GGA-PBEsol run on Co4Fe5Si3 (space group Imm2) finished: energy of formation = -0.42 eV per atom
BEEF-vdW run on Pd6Au5Al (space group Immm) (remark: doubtful: it includes the strain energy of another functional's geometry) finished: energy of formation = -0.26 eV per atom
GGA-PBEsol run on Cu6Ni (space group C2/m) finished: energy of formation = 0.00 eV per atom
r²SCAN run on BiMg3Y4 (space group R-3m) finished: energy of formation = -0.30 eV per atom
r²SCAN run on Co3Cu7Pt2 (space group P2/m) finished: energy of formation = -0.02 eV per atom
rMS-RPBEl run on AuInBi (space group P63mc) (remark: doubtful: it includes the strain energy of another functional's geometry) finished: energy of formation = -0.10 eV per atom
LDA run on Ge2PtSe2Te2 (space group C2/m) (remark: doubtful: it relaxed to a cell whose proportions differ from the given one's by over 8%) finished: energy of formation = -0.26 eV per atom
r2SCAN+rVV10 run on CoAuSn4 (space group P4/mmm) finished: energy of formation = -0.01 eV per atom
r²SCAN run on CdI4Mg (space group P2/m) (remark: doubtful: it includes the strain energy of another functional's geometry) finished: energy of formation = -1.13 eV per atom
HSE06 run on AsCd2P3Si2 (space group C2) finished: energy of formation = -0.25 eV per atom
GGA-PBEsol run on MnReAu2Ga4 (space group C2/m) finished: energy of formation = -0.05 eV per atom
GGA-PBEsol run on CoRuSc6 (space group I4/mmm) finished: energy of formation = -0.21 eV per atom
GGA-PBEsol run on P3Tc2 (space group C2/m) finished: energy of formation = -0.64 eV per atom
HSE06 run on Cl6PoRb2 (space group I4/m) finished: energy of formation = -1.40 eV per atom
r2SCAN+rVV10 run on Al4S3Se3 (space group Cm) finished: energy of formation = -1.13 eV per atom
rev-vdW-DF2 run on Bi2LaLuO2S4 (space group Imma) finished: energy of formation = -1.88 eV per atom
r2SCAN+rVV10 run on Sn2PtSe6 (space group R-3), sheet, 1 layer finished: energy of formation = -0.40 eV per atom
r2SCAN+SOC run on Hf3RhS6 (space group R-3) (remark: doubtful: it includes the strain energy of another functional's geometry) finished: energy of formation = -1.56 eV per atom
HSE06 run on AsIrTe (space group P2_1/c) (remark: doubtful: it includes the strain energy of another functional's geometry) finished: energy of formation = -0.64 eV per atom
GGA-PBEsol run on Au2CuSc3 (space group P-3m1) finished: energy of formation = -0.64 eV per atom
LDA run on Au2PtZn (space group P4mm) (remark: doubtful: it includes the strain energy of another functional's geometry) finished: energy of formation = -0.20 eV per atom
PET-OMat-S (machine-learned potential) run on FePdPt3 (space group P-1) finished: energy of formation = -0.16 eV per atom
HSE06 run on zinc metastannate (space group R-3c) finished: energy of formation = -1.60 eV per atom
r²SCAN run on PdRh2 (space group I4/mmm) finished: energy of formation = 0.07 eV per atom
HSE06 run on MoW8Ir3Pt3Al9 (space group P1) (remark: doubtful: the cell isn't fully relaxed) finished: energy of formation = -0.16 eV per atom
r²SCAN run on As4MoV (space group Cm) finished: energy of formation = -0.36 eV per atom
LDA run on AgAl4Ti3 (space group P2/m) (remark: doubtful: it includes the strain energy of another functional's geometry) finished: energy of formation = -0.32 eV per atom
r²SCAN run on BiCsKLaSe4 (space group P2/m) finished: energy of formation = -1.48 eV per atom
rMS-RPBEl run on hexagonal vanadium disilicide (remark: doubtful: it includes the strain energy of another functional's geometry) finished: energy of formation = -0.47 eV per atom [experimental value: formation enthalpy = -122.2 kJ/mol (hexagonal, 298 K)]
r²SCAN run on MoNbAs3 (space group C2/m) finished: energy of formation = -0.40 eV per atom
r2SCAN+D3(BJ) run on NbS5TeW2 (space group Cm) finished: energy of formation = -0.93 eV per atom
PET-OMat-S (machine-learned potential) run on Cu4MoTaTi6 (space group I4/mmm) finished: energy of formation = -0.05 eV per atom